AlNi2Ta(110) slab (No. 225), slab thickness = 6.3 Å | HSEsol+SOC (remark: doubtful: it includes the strain energy of another functional's geometry) | surface energy 2.44 J/m²
TiVMoPt (F-43m), (110) surface, 4.3 Å film | MS0 (remark: doubtful: it includes the strain energy of another functional's geometry) | surface energy 2.46 J/m²